Computed values

| compound | symmetry | system | method | result |
|---|---|---|---|---|
| Ti₂Sn₃O₁₀ | Cmm2, No. 35 | chromium-on-titanium substitution | the study of a defect (r²SCAN, against HSE06's band edges) | formation energy of the defect with the Fermi level at mid-gap, under growth conditions that favour it 0.28 eV |
| As₂Se₂S | C2/m, No. 12 | hydrogen interstitial | the study of a defect (r²SCAN+rVV10, against HSE06's band edges) | formation energy of the defect with the Fermi level at mid-gap, under growth conditions that favour it 1.15 eV |
| beta-strontium monoaluminate | P6₃, No. 173 | sodium interstitial | the study of a defect (r²SCAN, against HSE06's band edges) | formation energy of the defect with the Fermi level at mid-gap, under growth conditions that favour it -1.28 eV; formation energy of the interstitial with the Fermi level at midgap, referenced to the pure element -1.32 eV |
| C₆H₄B₂N₂SeCl₆ | C2/c, No. 15 | gallium-on-carbon substitution | the study of a defect (r²SCAN+rVV10, against HSE06's band edges) | formation energy of the defect with the Fermi level at mid-gap, under growth conditions that favour it 6.25 eV |
| pyrochlore Sc2Si2O7 | Fd-3m | Co on Si's site | the study of a defect (r²SCAN, against HSE06's band edges) | formation energy of the defect with the Fermi level at mid-gap, under growth conditions that favour it -0.01 eV |
| Ag₃InGa₂Se₆ | I-4, No. 82 | sodium interstitial | the study of a defect (r²SCAN+rVV10, against HSE06's band edges) | formation energy of the defect with the Fermi level at mid-gap, under growth conditions that favour it 1.04 eV; formation energy of the interstitial with the Fermi level at midgap, referenced to the pure element -1.02 eV |
| YWN₃ | C2/c, No. 15 | vanadium-on-tungsten substitution | the study of a defect (r²SCAN, against HSE06's band edges) | formation energy of the defect with the Fermi level at mid-gap, under growth conditions that favour it 1.45 eV |
| monoclinic Cu₂SiS₃ | - | beryllium-on-silicon substitution | the study of a defect (r²SCAN, against HSE06's band edges) | formation energy of the defect with the Fermi level at mid-gap, under growth conditions that favour it 0.63 eV |
| β-aluminium titanate | - | tin-on-titanium substitution | the study of a defect (r²SCAN, against HSE06's band edges, with one trapped carrier's self-interaction removed) | formation energy of the defect with the Fermi level at mid-gap, under growth conditions that favour it 0.68 eV; defect formation energy E_f (most stable site, EF at mid-gap, growth conditions favoring the defect) 0.68 eV |
| wurtzite cadmium(II) telluride | P6₃mc, No. 186 | chlorine interstitial | the study of a defect (r²SCAN, against HSE06's band edges) | formation energy of the defect with the Fermi level at mid-gap, under growth conditions that favour it 1.35 eV; formation energy of the interstitial with the Fermi level at midgap, referenced to the pure element -0.15 eV |
| Cs₂In₂Sb₃ | P2₁/c, No. 14 | iron interstitial | the study of a defect (r²SCAN+rVV10, against HSE06's band edges) | formation energy of the defect with the Fermi level at mid-gap, under growth conditions that favour it 1.52 eV; formation energy of the interstitial with the Fermi level at midgap, referenced to the pure element 1.52 eV |
| Th2Se5 | Pbcn | Mo on Th's site | the study of a defect (r²SCAN, against HSE06's band edges) | formation energy of the defect with the Fermi level at mid-gap, under growth conditions that favour it 2.75 eV |
| Sc₂TeS₂ | Immm, No. 71 | hydrogen interstitial | the study of a defect (r²SCAN+rVV10, against HSE06's band edges) | formation energy of the defect with the Fermi level at mid-gap, under growth conditions that favour it 1.22 eV |
| moissanite-6H (carborundum) | - | rhodium-on-silicon substitution | the study of a defect (r²SCAN, against HSE06's band edges) | formation energy of the defect with the Fermi level at mid-gap, under growth conditions that favour it 4.61 eV |
| MgBeSn2As4 | I-4 | Sc on Sn's site | the study of a defect (r²SCAN+rVV10, against HSE06's band edges) | formation energy of the defect with the Fermi level at mid-gap, under growth conditions that favour it 1.54 eV; defect formation energy E_f (most stable site, EF at mid-gap, growth conditions favoring the defect) 1.54 eV |
| Al₄C₂SeS | I-4, No. 82 | bismuth-on-selenium substitution | the study of a defect (r²SCAN, against HSE06's band edges) | formation energy of the defect with the Fermi level at mid-gap, under growth conditions that favour it 3.00 eV |
| MgZn₂Te₃ | Cc, No. 9 | nickel interstitial | the study of a defect (r²SCAN+rVV10, against HSE06's band edges) | formation energy of the defect with the Fermi level at mid-gap, under growth conditions that favour it 1.76 eV; formation energy of the interstitial with the Fermi level at midgap, referenced to the pure element 1.76 eV |
| Sc2TiO5 | Cmc21 | Mg on Sc's site | the study of a defect (r²SCAN, against HSE06's band edges) | formation energy of the defect with the Fermi level at mid-gap, under growth conditions that favour it 0.51 eV |
| BiSb₇Te₁₂ | C2/m, No. 12 | zinc-on-antimony substitution | the study of a defect (r²SCAN+rVV10, against HSE06's band edges) | formation energy of the defect with the Fermi level at mid-gap, under growth conditions that favour it 0.25 eV |
| HgBeTe₂ | I-42d, No. 122 | potassium-on-mercury substitution | the study of a defect (r²SCAN+rVV10, against HSE06's band edges, with one trapped carrier's self-interaction removed) | formation energy of the defect with the Fermi level at mid-gap, under growth conditions that favour it 1.33 eV |
| CaMo₂O₇ | P2₁, No. 4 | phosphorus-on-molybdenum substitution | the study of a defect (r²SCAN, against HSE06's band edges) | formation energy of the defect with the Fermi level at mid-gap, under growth conditions that favour it 0.51 eV |
| low cristobalite (silicon dioxide) | - | hydrogen interstitial | the study of a defect (r²SCAN, against HSE06's band edges) | formation energy of the defect with the Fermi level at mid-gap, under growth conditions that favour it 2.15 eV |
| C6O2F4 | P21/c | As on F's site | the study of a defect (r²SCAN+rVV10, against HSE06's band edges) | formation energy of the defect with the Fermi level at mid-gap, under growth conditions that favour it 2.79 eV |
| zinc orthosilicate | Pbca, No. 61 | aluminum-on-silicon substitution | the study of a defect (r²SCAN, against HSE06's band edges, with one trapped carrier's self-interaction removed) | formation energy of the defect with the Fermi level at mid-gap, under growth conditions that favour it 1.61 eV |
| TeSe | P1, No. 1 | sulfur interstitial | the study of a defect (r²SCAN+rVV10, against HSE06's band edges) | formation energy of the defect with the Fermi level at mid-gap, under growth conditions that favour it 1.24 eV; formation energy of the interstitial with the Fermi level at midgap, referenced to the pure element 1.24 eV |
| Ga₇BN₈ | Cm, No. 8 | platinum-on-gallium substitution | the study of a defect (r²SCAN, against HSE06's band edges) | formation energy of the defect with the Fermi level at mid-gap, under growth conditions that favour it 6.03 eV |
| Bi₂(SeO₃)₂(SeO₄) | C2/c, No. 15 | phosphorus-on-selenium substitution | the study of a defect (r²SCAN, against HSE06's band edges, with one trapped carrier's self-interaction removed) | formation energy of the defect with the Fermi level at mid-gap, under growth conditions that favour it -0.49 eV |
| Cu₂CdSnSe₃S | Cm, No. 8 | native copper interstitial | the study of a defect (r²SCAN, against HSE06's band edges) | formation energy of the defect with the Fermi level at mid-gap, under growth conditions that favour it 0.84 eV; formation energy of the interstitial with the Fermi level at midgap, referenced to the pure element 0.84 eV |
| ZnIn₄P₄S | R3m, No. 160 | germanium-on-phosphorus substitution | the study of a defect (r²SCAN+rVV10, against HSE06's band edges) | formation energy of the defect with the Fermi level at mid-gap, under growth conditions that favour it 0.56 eV |
| MgZn₂S₃ | Cmc2₁, No. 36 | iron interstitial | the study of a defect (r²SCAN, against HSE06's band edges) | formation energy of the defect with the Fermi level at mid-gap, under growth conditions that favour it 2.41 eV; formation energy of the interstitial with the Fermi level at midgap, referenced to the pure element 2.41 eV |
| ordered Hf₀.₈₇₅Zr₀.₁₂₅O₂ | P-1, No. 2 | fluorine-on-oxygen substitution | the study of a defect (r²SCAN, against HSE06's band edges, with one trapped carrier's self-interaction removed) | formation energy of the defect with the Fermi level at mid-gap, under growth conditions that favour it -1.41 eV |
| BeGeN2 | Pna21 | interstitial H | the study of a defect (r²SCAN, against HSE06's band edges) | formation energy of the defect with the Fermi level at mid-gap, under growth conditions that favour it 2.23 eV |